Calculated properties

At the rev-vdW-DF2//r2SCAN+rVV10 level, the removal of one surface atom as SiBr(g) on initially clean, unterminated 4H-SiC(11-20) after adsorbing 1.9 nm⁻² of Br (1.07 nm² cell) (remark: not checked against measurements; an upper bound) shows a removal energy (at the easiest site found, with any ligands taken from the surface) of 8.31 eV.